crystal  symmetry  case  method  E_surf [J m-2]
Zr2RhAu6  C2/m  (001) surface, 12.5 Å film  DFT-PBEsol  1.73
Hf2PtAu(001) slab  P21/m  12.6 Å thick film  PET-OMAD-S (machine-learned potential)  1.67